1. tetragonal rutile tin dioxide, Nb–vacancy defect pair (Nb_{Sn}–v_{Sn}), charge -3, atom: Nb with 6 O at 1.82 to 2.17 Å, part of the defect: HSE06 ΔSCF on r2SCAN geometries (remark: such values missed their lab check, which had only other elements) core-level Nb 3d binding-energy shift (relative to Nb on Sn's site at charge +1) -2.32 eV